First-principles data

[PBEsol] Pd8Al2Sb in C2/m: Debye temperature from elastic constants = 276.0 K
[PBEsol] orthorhombic PdRhSc2 in #71: Debye temperature from elastic constants = 286.9 K
[PBEsol] monoclinic TaLi2O3 in #12: Debye temperature from elastic constants = 491.1 K
[SevenNet-l3i5 (machine-learned potential)] tetragonal Bi2AuAgSr2 in #115: Debye temperature from elastic constants = 78.11 K
[PBEsol] monoclinic Nb5HfC4 in #12: Debye temperature from elastic constants = 521.0 K
[PET-OMat-S (machine-learned potential)] monoclinic Nb2NaScO7 in #5: Debye temperature from elastic constants = 392.7 K
[PBEsol] rhombohedral InK3F4 in #160: Debye temperature from elastic constants = 228.7 K
[PBEsol] Rb2GeBr2I2 in I4/mmm: Debye temperature from elastic constants = 128.9 K
[r2SCAN] monoclinic ordered Mg0.5Cd0.5S in #8: Debye temperature from elastic constants = 272.4 K
[PBEsol] orthorhombic In2Y3Sr in #26: Debye temperature from elastic constants = 230.9 K
[PET-OMat-S (machine-learned potential)] orthorhombic ordered Zr1.5Ti0.5TaGe2 in #38: Debye temperature from elastic constants = 383.0 K
[MACE-MPA-0 (machine-learned potential)] rhombohedral ordered Al1.5In0.5Ge2O7 in #166: Debye temperature from elastic constants = 516.4 K
[PET-OMAD-S (machine-learned potential)] orthorhombic PbIn3Ru2 in #69: Debye temperature from elastic constants = 274.0 K
[PBEsol] monoclinic SnZnY2 in #11: Debye temperature from elastic constants = 276.4 K
[r2SCAN] CaLaPdCu in Pm: Debye temperature from elastic constants = 208.1 K
[PBEsol] BaSrUCoO6 in F-43m: Debye temperature from elastic constants = 358.5 K
[PBEsol] open-framework elemental silicon (Si24) in #63: Debye temperature from elastic constants = 551.2 K [observed: Si (diamond, Fd-3m): Debye temperature = 625 K (mean value)]
[Stillinger-Weber (force field)] tetragonal ordered Zn0.8Cd0.2S0.8Se0.2 in #82: Debye temperature from elastic constants = 321.6 K
[r2SCAN] monoclinic IrCoCu2S4 in #6: Debye temperature from elastic constants = 303.0 K
[MACE-MPA-0 (machine-learned potential)] orthorhombic ordered Hf0.5Ti0.5Au4Zn3 in #65: Debye temperature from elastic constants = 169.7 K
[SevenNet-0 (machine-learned potential)] rhombohedral PbInTlCaBr6 in #146: Debye temperature from elastic constants = 97.28 K
[PBEsol] tetragonal NiTaTi2 in #123 (remark: doubtful: it relaxed to a cell whose proportions differ from the given one's by over 8%): Debye temperature from elastic constants = 267.3 K
[PBEsol] orthorhombic AuRuNb in #63: Debye temperature from elastic constants = 302.9 K
[MACE-MPA-0 (machine-learned potential)] tetragonal Al4Co2RhIr in #123: Debye temperature from elastic constants = 508.8 K
[PBEsol] orthorhombic Rh8ZrSb2 in #71: Debye temperature from elastic constants = 356.3 K
[PBEsol] monoclinic Pt2Rh3Ru2 in #12: Debye temperature from elastic constants = 463.8 K
[PBEsol] monoclinic Al3Ru5Ti2 in #10: Debye temperature from elastic constants = 502.5 K
[PBEsol] monoclinic ordered In0.8Al0.2As0.6Sb0.4 in #8: Debye temperature from elastic constants = 233.7 K
[PBEsol] Sc6GeS5 in C2/m: Debye temperature from elastic constants = 498.5 K
[r2SCAN] orthorhombic ordered GaP0.5As0.5 in #26: Debye temperature from elastic constants = 393.5 K
[MACE-MPA-0 (machine-learned potential)] orthorhombic ordered InAs0.4Sb0.6 in #44: Debye temperature from elastic constants = 187.9 K
[MACE-MPA-0 (machine-learned potential)] tetragonal ordered FeSi0.5Ge0.5 in #123: Debye temperature from elastic constants = 557.9 K